DFT results

formula  space group  system  functional  DOS near E$_{F}$ (about ±0.2 eV) [states/eV per atom]
zirconium titanium carbide (Zr$_{2}$TiC$_{2}$)  C2/m, No. 12  (010) face, 7.0 Å film  r²SCAN+SOC  0.512